transition-state theory on CCSD(T)//PBE0-D3(BJ) gives the gas-phase reaction P(NMe2)3 + H2O → P(NMe2)2(OH) + HNMe2 (remark: not checked against measurements; the barrier from the reactants' complex may be much higher) a common logarithm of the pseudo-unimolecular rate constant in s⁻¹ at 200 °C with the co-reactant at 100 Pa of -12.4, a common logarithm of the pseudo-unimolecular rate constant in s⁻¹ at 300 °C with the co-reactant at 100 Pa of -9.9 and a common logarithm of the pseudo-unimolecular rate constant in s⁻¹ at 400 °C with the co-reactant at 100 Pa of -8.1.